DFT results

With DFT (r2SCAN), we obtain for La3MgC (Pm-3m) a formation energy of -0.1 eV per atom. Calculations on GaRuO4 (No. 109) with r²SCAN+rVV10 yield a volume of 10 Å³ per atom. Calculations on Eu5SiO4Cl6 (C2/c) with DFT (r2SCAN) yield a formation energy of -3.0 eV per atom. With DFT (r2SCAN), we obtain for rubidium ferrite (No. 33) a magnetic moment of 0.0 μB per atom. Calculations on AgScZr2O6 (No. 10) with DFT (r2SCAN) yield a density of 3.96 g/cm³, an energy above competing phases of 183 meV/atom and a cohesive energy of 6.59 eV/atom. With r²SCAN+rVV10, we obtain for K2GeTeS2 (No. 12) a magnetic moment of 0.0 μB per atom. Calculations on GaSeBr (Pnma) (gap: HSE06, wavelength: 589, thickness: 500) with r²SCAN+rVV10 with independent particles and HSE06's gap, at long wavelengths yield a long-wave refractive index by independent particles of 2.26 and a long-wave birefringence by independent particles of 0.040. Calculations on ScNi2Al5 (No. 139) with DFT (r2SCAN) yield a density of 4.25 g/cm³, an energy above competing phases of 33 meV/atom, a cohesive energy of 4.48 eV/atom and a states at Fermi level of 0.37 per eV per atom. Calculations on Ni4SiB (No. 174) with DFT (r2SCAN) yield a magnetic moment of 0.0 μB per atom. Calculations on Cs2SrMgBi2 (P21/m) with r²SCAN+rVV10 yield a bulk modulus of 17 GPa. Calculations on Cs3Bi (P213) with DFT (PBE) yield a magnetic moment of 0.0 μB per atom. With DFT (r2SCAN), we obtain for MnCoP (No. 216) a magnetic moment of 1.0 μB per atom. In the lab, MnCoP (Pnma) shows a saturation moment per atom of 1 μB (approximate). Calculations on BiHgOBr (No. 129) with hybrid DFT (HSE06) yield a calculated band gap of 0.6 eV. With DFT (r2SCAN), we obtain for Ti3FeOs4 (No. 229) a magnetic moment of 0.0 μB per atom. Calculations on Co8O(PO4)4Cl3 (No. 1) with hybrid DFT (HSE06) yield a calculated least direct gap of 2.67 eV and a density of 3.97 g/cm³. With r²SCAN+rVV10, we obtain for Cs2LaS2 (No. 166) a magnetic moment of 0.0 μB per atom. Calculations on Lu3NiOs5 (No. 164) with DFT (PBE) yield a formation energy of -0.3 eV per atom. Calculations on Ag2CuF4 (No. 12) with DFT (r2SCAN) yield a volume of 13 Å³ per atom. With r²SCANh, we obtain for LaInS3 (No. 62) a volume of 22 Å³ per atom. With DFT (r2SCAN), we obtain for TaCo2B (No. 14) a volume of 11 Å³ per atom. Calculations on ZnGaAlTe4 (No. 82) with hybrid DFT (HSE06) yield a calculated least direct gap of 1.75 eV. Calculations on zircon-type YAsO4 (I41/amd) with hybrid DFT (HSE06) yield a calculated least direct gap of 6.11 eV. With DFT (r2SCAN), we obtain for LiV4O8 (No. 119) (nonmagnetic calculation) a formation energy of -2.5 eV per atom. With DFT (r2SCAN), we obtain for SRO (No. 139) a density of 6.46 g/cm³, an energy above competing phases of 9 meV/atom, a cohesive energy of 5.37 eV/atom and a states at Fermi level of 0.21 per eV per atom. In the lab, SrRuO3 (orthorhombic, Pnma) shows a density of 6.484 g/cm³.